Calculated properties

- BiLuYO2 [I4mm]: r2SCAN average DOS within approximately ±0.2 eV of the Fermi level 0.114 states/eV per atom
- PdAgO2 [Pmmm], -1% biaxial strain in the (001) plane: LDA average DOS within approximately ±0.2 eV of the Fermi level 0.462 states/eV per atom, average Fermi velocity 3.169 10⁵ m/s
- Au6BSn2 [Fm-3m], on the lattice of Ni6BSn2: AM05 (remark: doubtful) average DOS within approximately ±0.2 eV of the Fermi level 0.322 states/eV per atom
- RePd2 [Cmcm]: HISS average DOS within approximately ±0.2 eV of the Fermi level 0.422 states/eV per atom
- Ni2Ta5 [I4/mmm], on the lattice of Ta5Pd2: LDA average DOS within approximately ±0.2 eV of the Fermi level 1.023 states/eV per atom
- ZrC [P6/mmm]: LDA average DOS within approximately ±0.2 eV of the Fermi level 0.489 states/eV per atom
- AgV5 [Cmmm]: r2SCAN average DOS within approximately ±0.2 eV of the Fermi level 0.887 states/eV per atom, directionally averaged bare plasma frequency 3.867 eV, (ρλ)_avg over directions 10.96 10⁻¹⁶ Ω m²
- La2AsO2 [I4/mmm], on the lattice of Y2AsO2: HSE06 average DOS within approximately ±0.2 eV of the Fermi level 0.186 states/eV per atom
- V4SiSnC2 [P-6m2]: r2SCAN+SOC average DOS within approximately ±0.2 eV of the Fermi level 0.682 states/eV per atom
- NbPdGe [P63mc], on the lattice of HfPdGe: HSE06 average DOS within approximately ±0.2 eV of the Fermi level 0.612 states/eV per atom
- Zn2RuLa3 [P4/mmm]: PBEsol average DOS within approximately ±0.2 eV of the Fermi level 1.091 states/eV per atom, G_VRH 14.62 GPa, isotropic Young's modulus in the Voigt–Reuss–Hill (VRH) scheme 40.63 GPa, C11 77.39 GPa, C12 55.05 GPa, C13 52.88 GPa
- Bi2Te3-type In2Te3: HSE06 average DOS within approximately ±0.2 eV of the Fermi level 0.172 states/eV per atom